Computed values

## clean GaN(10-10) surface, ordered monolayer of the alcohol C18H38O (R-OH → RO* + H*, R = octadecyl, H* on a surface anion), molecular coverage 4.06 nm⁻², 2 per periodic cell
rev-vdW-DF2 results
remark: not checked against measurements
reaction energy per molecule relative to the uncoated surface and gas-phase molecules (negative = favorable): -3.90 eV
grafting energy per unit area from the vapour onto the ungrafted surface (negative = favourable): -15.8 eV/nm²

## bare rutile SnO2(110), ordered monolayer of the amine C4H11N (R-NH2 → RNH2*, R = butyl), 3.11 molecules per nm², 2 per cell
BEEF-vdW on rev-vdW-DF2 geometries results
remark: not checked against measurements; sensitive to the slab's thickness
reaction energy per molecule relative to the uncoated surface and gas-phase molecules (negative = favorable): -1.59 eV